{"formula": "cubic MoRu2Al", "sg": "Fm-3m, No. 225", "case": "silicon atom occupying an aluminum lattice site, on 1 of 8 sublattice sites", "xc": "r2SCAN", "density of electronic states g(E) within roughly 0.4 eV on either side of the Fermi level [states/eV per atom]": 0.748}
{"formula": "rhombohedral Ti2CN", "sg": "R-3m, No. 166", "case": "neutral vacancy on the nitrogen sublattice, 28-atom simulation cell", "xc": "LDA", "density of electronic states g(E) within roughly 0.4 eV on either side of the Fermi level [states/eV per atom]": 0.302}
{"formula": "trigonal CoAl2", "sg": "P-3m1, No. 164", "case": "(11-20) facet, 5.5 Å thick film", "xc": "PBEsol", "mean distance to the closest neighbouring atom [Å]": 2.369, "geometric slab thickness excluding atomic radii [Å]": 4.276, "closest atom–atom distance [Å]": 2.321}
{"formula": "Mg3ZnO4", "sg": "Pm-3m", "case": "neutral Mg vacancy, 32-atom cell, from the pure elements", "xc": "PBEsol", "energy of formation [eV]": 7.56}
{"formula": "GeSiO4", "sg": "P-421m", "case": "(100) surface, 8.6 Å film", "xc": "PBE", "electron affinity χ [eV]": 5.38}
{"formula": "rhombohedral Li4AuCuSb2", "sg": "R3m, No. 160", "case": "(11-20) facet, 11.3 Å thick film", "xc": "LDA", "electron affinity χ [eV]": 3.43}
{"formula": "HgGeNAs", "sg": "P3m1", "case": "(11-20) surface, 3.9 Å film", "xc": "PBE", "ionization potential [eV]": 5.18}
{"formula": "monoclinic HfTiBr6Cl2", "sg": "P2, No. 3", "xc": "PBE+D3(BJ)", "formation energy referenced to the P2 phases of HfTiCl8 and HfTiBr8 [meV/atom]": 4.117}